Simulation summary

Calculations on (0001)-oriented wurtzite GaN between short-circuited oxygen-terminated IrO2(101) electrodes (8 cation planes thick, rutile IrO2 strained to fit the film, single domain, at the interface that the polarization points away from) with r2SCAN+rVV10 (remark: not checked against measurements; the electrode is strained by up to 5.6%; an interface reacted) yield an areal density of Ga(film)–O(electrode) contacts of 7.1 per nm², a shortest Ga(film)–O(electrode) distance of 1.91 Å, a ⟨d⟩ of Ga(film)–O(electrode) contacts of 2.01 Å, an areal density of Ga(film)–Ir(electrode) contacts of 8.6 per nm², a shortest Ga(film)–Ir(electrode) distance of 3.01 Å and a ⟨d⟩ of Ga(film)–Ir(electrode) contacts of 3.09 Å.